Crystal & Symmetry & Case & Functional & Result \\
\hline
B1 YN & - & (110) surface plane, outermost layer half a plane of YN, subsurface YN & r²SCAN & Y surface-atom displacement along the outward normal, referenced to the slab center -0.21 Å; N surface-atom displacement along the outward normal, referenced to the slab center -0.25 Å \\
Co$_{2}$Ga$_{3}$ & P$\bar{3}$m1 & (10$\bar{1}$0) surface plane, outermost layer half a plane of Ga, subsurface CoGa & r²SCAN & Ga surface-atom displacement along the outward normal, referenced to the slab center -0.03 Å \\
Ti2Cu & I4/mmm & (103) surface, ending in Ti2Cu over Ti2Cu & r²SCAN & Ti surface-atom displacement along the outward normal, referenced to the slab center -0.02 Å; Cu surface-atom displacement along the outward normal, referenced to the slab center -0.15 Å \\
La$_{3}$MoO$_{6}$ & R$\bar{3}$ & (21$\bar{3}$4) surface plane, outermost layer LaO, subsurface LaO and O & r2SCAN+U & La surface-atom displacement along the outward normal, referenced to the slab center -0.39 Å; O surface-atom displacement along the outward normal, referenced to the slab center -0.14 Å \\